Computed values

| crystal | case | method | shortest Cu–Rh interatomic distance [Å] | Q_Bader of solute Cu [e] | segregation-induced normal expansion of the grain boundary, relative to the undecorated boundary [Å] |
|---|---|---|---|---|---|
| Cu solute at the fcc Rh Σ7 (321)[-111] STGB | substituting for Rh, 1.23 solute atoms per nm² | r2SCAN | 2.44 | 0.17 | -0.03 |